Simulation summary

crystal, symmetry, case, theory, remark, result
monoclinic FeF4, P2_1/c, calculated at 300 K, r2SCAN+U+rVV10, -, median speed of heat-carrying phonons along the lowest-κ direction 1.7 km s⁻¹; median heat-carrier lifetime in the least thermally conductive direction 6.7 ps
tetragonal Zn2GeS4, I-42m, positive charge carriers (holes), HSE06+SOC, -, maximum S²σ/τ at 300 K 27 ×10¹⁰ W/(m K² s); maximum S²σ/τ at 600 K 57 ×10¹⁰ W/(m K² s); maximum S²σ/τ at 900 K 68 ×10¹⁰ W/(m K² s)
monoclinic Al2Se3, Cc, -, r2SCAN and r2SCAN+rVV10, -, refractive index with the optical electric field at polar angle 59° from the z-axis and azimuthal angle 0° from the x-axis 2.334; n (E ∥ b) 2.335; refractive index with the optical electric field at polar angle 31° from the z-axis and azimuthal angle 180° from the x-axis 2.367
monoclinic Bi2RuO5, P2_1/c, -, r²SCAN, "has imaginary modes; may be too low, without LO-TO splitting", phonon cutoff frequency 698 cm⁻¹